harmonic transition-state theory on rev-vdW-DF2 predicts that the reaction (CH3)2NNH2* → N(CH3)2* + NH2* on Ru(0001) precovered with 0.6 cymene per nm² (1.59 nm² cell, cymene: p-cymene) (remark: this method missed its lab check on clean surfaces' barriers; any barrier to entering the layer is left out; may be too fast, as any rise to the separated fragments isn't counted) has a log10 γ (reaction probability per gas-phase collision with the surface, no blocking by the layer, 300 °C) of 0.0. HSE06 band edges on the r2SCAN+rVV10 line-up gives a short-circuited metal-insulator-metal stack (metal: Ni(111), insulator: wurtzite ZnO(0001)) (8 cation layers thick, fcc Ni strained to match the film, abrupt interfaces, single domain) (remark: this method missed its lab check; a band edge is near the Fermi level in r2SCAN+rVV10, so carriers may spill into the film) an E_C − E_F at the interface that the polarisation points away from of -0.08 eV, an electron barrier Φ_e at the interface with positive bound polarization charge of 0.77 eV, a hole injection barrier at the electrode from which the polarization points away of 2.63 eV and a Φ_p (P pointing toward the interface) of 1.78 eV. PBEsol ΔSCF on HSE06+D3(BJ) geometries gives a Mo atom (bonded to 5 S at 2.37 to 2.40 Å; 2.3 Å from the defect's centre; 3.0 Å into the monolayer MoS2 from the other interface) at an S vacancy (charge -2; spin moment 2 μB; 1.5 Å into the monolayer MoS2 from the interface) in a stack of non-crystalline HfO2 on top of a single MoS2 monolayer (remark: atoms' shifts narrowly missed their lab check; one small model of the interface) an initial-state component of the Mo 3d CLS vs. the same atom in the defect-free cell of -1.26 eV and a final-state (screening) contribution to the Mo 3d binding energy shift relative to the same atom in the defect-free structure of -0.04 eV. LAK with a full core hole on r2SCAN geometries gives an O atom (neighbours Zn at 1.87 Å (which has 4 O), In at 2.00 Å (4 O), In at 2.16 Å (6 O)) in low-density a-InGaZnO4 (ρ = 5.24 g/cm³) (pristine, quenched model 7, 1 eV broadening, energies calibrated against the measured ZnO peak) (remark: not checked against measurements; a learned potential made the glass) a peak absorption cross section at the oxygen K edge (1st peak out of 4) of 0.48 Mb, an O K-edge absorption cross section at the 2nd of 4 peaks of 0.86 Mb, an O K-edge absorption cross section at the 3rd of 4 peaks of 0.70 Mb and a σ_abs at the 4th of 4 O K-edge maxima of 0.40 Mb. HISS gives an O vacancy with added 2 F near the interface of amorphous HfO2 on amorphous SiO2 (0.8 Å into the amorphous SiO2 from interface 1) (remark: one site in one model; not checked against measurements) a reaction energy of passivation with F2 as the atomic reservoir, E_F at midgap of amorphous HfO2 (negative if exothermic) of -7.84 eV and a passivation reaction energy using 2 HF as the source and giving off H2 (negative for exothermic), with E_F at mid-gap of amorphous HfO2 of -1.76 eV. HSE06 predicts that a Si vacancy near the interface of HfO2/SiO2 on Si(001) (4.4 Å into the Si from interface 1, the upper (001) face of Si against SiO2, at a site bonded to 4 Si) (remark: one site in one model; the defect moves or rebonds away from this site) has a net magnetic moment (spin only) in charge state +2 of 0.00 μB and a d_min(Si–Si) across the vacancy, q = +2 of 2.31 Å. harmonic transition-state theory on rev-vdW-DF2 predicts that the reaction AlCpI2* → AlI2* + (Cp)* on Al/Cu-terminated θ-CuAl2(101) (remark: this method missed its lab check on barriers) has a log10(k_1/s⁻¹), forward step, T = 200 °C of 6.4, a log10(k_1/s⁻¹), forward step, T = 300 °C of 7.4, a log10(k_1/s⁻¹), forward step, T = 400 °C of 8.1, a log10 of the reverse reaction rate per site in s⁻¹ at unit coverages and 300 °C of 9.7 and a reactive sticking coefficient at 300 °C (log10) of 0.0. RPBE//rev-vdW-DF2 predicts that the splitting of surface-bound SiCl2 into adsorbed SiCl and one chlorine adatom on the silicon-terminated (110) face of Mo3Si precovered with 14.8 fluorine atoms per square nanometer (1.35 nm² of surface per periodic cell) (remark: the layer has a lower arrangement that the search missed; the barrier may be too high, as the path starts above the reactants' lowest state; the surface itself rearranges; counts from the reactant's rearranged layer; the top may be too high, as its layer is in a higher form than the reactant's; may include a further rebuilding of the surface; only an estimate, as no saddle converged) has a change in transition-state energy from the clean surface, with both energies relative to the gas of 2.62 eV. PBEsol on r2SCAN geometries gives vanadium replacing Ta in hexagonal TaB2 in P6/mmm, hexagonal a local magnetic moment on V of 0 μB. r²SCAN predicts that an O atom (bonded to 3 Ga; 2.99 Å from the defect) at interstitial H (charge +1; as a hydroxyl; nearest metals Ga at 2.3 Å, Ga at 2.3 Å, Ga at 2.5 Å, Ga at 2.5 Å and Ga at 3.1 Å) in a-Ga2O3 (remark: such values missed their lab check; a learned potential made the glass) has an electric quadrupole coupling constant C_Q of the O-17 nucleus of 7.36 MHz and a quadrupolar asymmetry of 0.56. r²SCAN gives an O atom (bonded to 3 Ga; to 4 Ga without the defect; 2.48 Å from the defect) at an O vacancy holding one H (charge +1; as H on metal; the missing O was bonded to 2 Ga and 1 Zn; nearest metals Ga at 1.6 Å, Zn at 1.9 Å, Ga at 2.1 Å, Zn at 3.4 Å and Zn at 3.7 Å) in amorphous Ga-Zn oxide (Ga:Zn = 2:1) (remark: such values missed their lab check; a learned potential made the glass) an electric quadrupole coupling constant C_Q of the O-17 nucleus of 4.05 MHz and a quadrupolar asymmetry of 0.42. r²SCAN predicts that an O atom (bonded to 2 In and 2 Zn at 1.92 to 2.17 Å) in amorphous In-Zn oxide (In:Zn = 1:1) (defect-free, quenched sample 6) (remark: such values missed their lab check; a learned potential made the glass) has an electric quadrupole coupling constant C_Q of the O-17 nucleus of 2.05 MHz and a quadrupolar asymmetry of 0.48. HISS + transition-state theory with r2SCAN prefactors gives hydrogen interstitial (H_i) in a-In-Ga-Mg-O with In:Ga:Mg = 1:1:1 (sample-averaged value) (remark: a learned potential made the glass; the activation energy is too high, to judge by measurements on In-Ga-Zn oxides) an Arrhenius E_a of defect diffusivity D, charge +1, 100–400 °C of 1.50 eV. transition-state theory on RPBE with r2SCAN+rVV10's prefactor gives a single Cu adatom at an A step (with a square microfacet) of Zn(0001) (remark: the same calculation in r2SCAN+rVV10 missed its lab check on barriers; the adatom is metastable, as it's lower once it enters or rearranges the surface; only a scale, as the barrier is under 3 kT) a jump rate per path over the step edge to the lower terrace at 25 °C of 1.2e+12 s⁻¹, a jump rate per path over the step edge to the lower terrace at 100 °C of 1.3e+12 s⁻¹, a jump rate per path over the step edge to the lower terrace at 250 °C of 1.5e+12 s⁻¹ and a jump rate per path over the step edge to the lower terrace at 400 °C of 1.6e+12 s⁻¹. RPBE + transition-state theory with r2SCAN vibrations gives the silicon vacancy on the silicon-terminated (112) face of WSi2 (C11b) (most stable rearrangement of the surface atoms found with 1×1 periodicity) (remark: the same calculation in r2SCAN missed its lab check on pure metals' adatoms; may depend on the cell's size; this form of the face wouldn't be stable in equilibrium) a log10[D_d (cm²/s)] across [11-1] at T = 300 °C of -4.5. ωB97M-V/C-PCM//B3LYP-D4 gives hydrolytic cleavage of the silicon–oxygen bond of the SiO2 model compound Si(OH)3-OSi(OH)3 by H3O⁺ in aqueous acid (microsolvated by 6 extra waters, 1 mol/L etchant, associative route) (remark: this method missed its lab check; a lower path may exist; probably too high, as the hydronium must stay beside the bond) a largest free energy barrier at 25 °C measured from the reactants or any preceding minimum of 80.1 kJ mol⁻¹ and a log10 k (Eyring, per bond, k in s⁻¹, 25 °C, 1 M etchant) of -1.2. r2SCAN+rVV10 gives the ligand transfer F* + Si(CH3)4 → CH3* + SiF(CH3)3, which hands CH3 to a top Al atom (originally bonded to 4 F and 2 O) on a-AlOF (simulation cell with a 1.39 nm² cross-section parallel to the surface) (remark: one site of one small amorphous model; the ligand ends on another atom; the starting site has a lower form) a C-Al separation in the product between the intended bonding partners of 2.87 Å. RPBE + harmonic transition-state theory on rescaled r2SCAN geometries and vibrations predicts that Ar interstitial migration in orthorhombic TiSi2 in Cmcm, orthorhombic (Ar replacing and ejecting Si, along [001], the fastest direction, Ar pressure 1 bar, assuming the solution stays dilute and no compound forms) (remark: not checked against measurements; the lowest interstitial has a host atom off its site, which may take a high barrier to reach; the small cell strains the interstitial, raising its energy; the small cell strains the saddle, raising its energy; the barrier within one plane is at rougher settings; one saddle of the network is mostly a move of host atoms, with an assumed prefactor; one hop wasn't confirmed by a DFT saddle, so a barrier may be higher; a lower path may have been missed; reaching this path from the most stable site may cost more) has a log₁₀ of the permeability Φ (atoms m⁻¹ s⁻¹) at 100 °C of -140.8, a log₁₀ of the permeability Φ (atoms m⁻¹ s⁻¹) at 400 °C of -71.4 and a log₁₀ of the permeability Φ (atoms m⁻¹ s⁻¹) at 800 °C of -39.2. r2SCAN+rVV10 gives wurtzite Al0.67Sc0.33N doped with 16.7% Y on the cation sites ((0001) film, -2% biaxial strain, one Al24Sc16Y8N48 SQS, lowest-barrier unconstrained switching path found, 48 f.u.) (remark: not checked against measurements) a polarisation switching barrier of 55.1 meV per formula unit. r2SCAN+rVV10 gives H3Si-N(CH3)2 adsorbed on the bare (100) surface of ZrN (intact molecule, surface coverage 0.73 nm^-2) a shortest N-Zr bond length between adsorbate and surface of 2.58 Å, a shortest H-Zr bond length between adsorbate and surface of 2.16 Å, a shortest Si-N bond length between adsorbate and surface of 1.75 Å, a largest Δr(Si–H) upon adsorption of 0.128 Å, a largest Δr(Si–N) upon adsorption of 0.104 Å and a largest Δr(C–N) upon adsorption of 0.019 Å. HSE06 on r2SCAN geometries gives an O atom (bonded to 2 In and 1 Ga; 3.02 Å from the defect) at an O vacancy holding one H (charge -1; as H on metal; the missing O was bonded to 2 In, 1 Ga and 1 Zn; nearest metals Zn at 1.9 Å, In at 2.3 Å, In at 2.3 Å, Ga at 2.5 Å and In at 3.4 Å) in amorphous InGaZnO_x (In/Ga/Zn molar ratio 1/2/1) (remark: such values missed their lab check; a learned potential made the glass; it may ionize in a larger cell; metals trap two of the electrons, and in HSE06 such forms are almost never as stable as charge +1) an electric quadrupole coupling constant C_Q of the O-17 nucleus of 3.45 MHz. r²SCAN gives a Zn atom (with a share of the trapped electrons; neighbours O at 1.94, 2.01 and 2.16 Å; nearest metal Ga at 2.53 Å; 1.73 Å from the defect) at an O vacancy with one H 2.5 Å away (charge -1; as H on metal; the missing O was bonded to 1 Ga and 2 Zn; the metals nearest to the vacant site are Ga at 1.6 Å, Zn at 1.7 Å, Zn at 2.2 Å, Ga at 2.9 Å and Ga at 3.3 Å) in a-GaZnO (Ga:Zn = 1:1) (remark: a learned potential made the glass; metals trap two of the electrons) a s-electron gain inside the atomic sphere vs. the same atom with no defect of 0.08. HSE06 on r2SCAN geometries predicts that a Zn atom (bonded to 5 O; to 4 O without the defect; 2.34 Å from the defect) at an O vacancy with one H 3.7 Å away (charge -1; as H on metal; the missing O was bonded to 2 In and 2 Zn; the metals nearest to the vacant site are Zn at 1.8 Å, In at 2.0 Å, Zn at 2.3 Å, In at 2.7 Å and In at 3.4 Å) in amorphous InGaZnO_x (In/Ga/Zn molar ratio 5/1/6) (remark: such values missed their lab check; a learned potential made the glass; it may ionize in a larger cell; metals trap two of the electrons, and in HSE06 such forms are almost never as stable as charge +1) has a C_Q(⁶⁷Zn) of 33.8 MHz. TASK on r2SCAN geometries gives P6_3mc ZnO with a substitutional Bi_Zn concentration of 5.9×10²⁰ cm⁻³ (1.39% of Zn sites) (periodically repeated neutral dopants, lattice constants fixed at the undoped r2SCAN values, no SOC) (remark: not checked against measurements) an E_F relative to the CB edge of 0.694 eV.